{"compound": "As2S2Se", "space_group": "R-3m, no. 166", "method": "rev-vdW-DF2", "lowest ω_opt(Γ) (< 0 if imaginary) [cm^-1]": 21.52}
{"compound": "magnesium zinc oxide MgZn5O6", "space_group": "P3m1, no. 156", "method": "r2SCAN+D3(BJ)", "average ε∞": 4.003, "static refractive index n(0) averaged over directions": 2.001}
{"compound": "cesium strontium calcium chloride Cs2SrCaCl6", "space_group": "Fm-3m, no. 225", "method": "DFT (r2SCAN)", "remark": "doubtful: two programs disagree under PBEsol", "orientationally averaged effective hole mass (harmonic average) [m_e]": 1.969}
{"compound": "Y2SeH4", "space_group": "R-3m", "method": "RPA@r2SCAN", "formation energy [eV per atom]": -1.1}
{"compound": "GaVO4", "space_group": "Fd-3m", "method": "r2SCAN+D3(BJ)-ATM", "formation energy [eV per atom]": -2.2}
{"compound": "Pd10CdIn intermetallic", "space_group": "C2/m, no. 12", "method": "DFT (LDA)", "remark": "doubtful: it includes the strain energy of another functional's geometry", "energy relative to the composition-weighted average of Pd5In and Pd5Cd in their Cmmm forms [meV per atom]": -2.220}
{"compound": "Cd4S2SeTe", "space_group": "Cm, no. 8", "method": "optB88-vdW", "lowest ω_opt(Γ) (< 0 if imaginary) [cm^-1]": 16.59}
{"compound": "vanadium indium oxide VInO2", "space_group": "R-3m, no. 166", "method": "DFT (LDA)", "magnetic moment [μB per atom]": 0.0}
{"compound": "rubidium strontium tantalum oxide RbSr2TaO5", "space_group": "Immm, no. 71", "method": "SevenNet-l3i5 (machine-learned potential)", "modulus of rigidity (Hill average) [GPa]": 49.75, "polycrystalline Young's modulus (Hill) [GPa]": 127.1, "νH": 0.277, "longitudinal sound velocity vl (polycrystalline) [km s⁻¹]": 5.271, "S-wave velocity of the polycrystalline material [km s⁻¹]": 2.926, "Debye characteristic temperature from elastic data [K]": 380.6}
{"compound": "BaNiBr6", "space_group": "R-3m", "method": "hybrid DFT (HSE06)", "remark": "without LO-TO splitting", "highest-frequency Γ mode without LO–TO splitting [cm^-1]": 284}
{"compound": "Mg2Zn3CdSe4Te2", "space_group": "P1", "method": "sX-LDA", "calculated electronic band gap [eV]": 2.1}
{"compound": "titanium tungsten tantalum silicide TiW2TaSi4", "space_group": "Pmm2, no. 25", "method": "PET-OMat-S (machine-learned potential)", "lowest ω_opt(Γ) (< 0 if imaginary) [cm^-1]": 59.54}
{"compound": "Sr2CuGa intermetallic", "space_group": "R3m, no. 160", "method": "r2SCAN+SOC", "density of states N(E) averaged over approximately EF ± 0.2 eV [states/eV per atom]": 0.779}
{"compound": "Hg4S3Se", "space_group": "I4/mmm, no. 139", "method": "AM05", "calculated electronic band gap [eV]": 0.0}
{"compound": "Li2TlAsO4", "space_group": "I-42m", "method": "hybrid DFT (HSE06)", "calculated electronic band gap [eV]": 4.0}
{"compound": "La2Ag2Al intermetallic", "space_group": "Immm, no. 71", "system": "at the lattice parameters of Ca2Ag2Al", "method": "HISS", "density of states N(E) averaged over approximately EF ± 0.2 eV [states/eV per atom]": 0.783}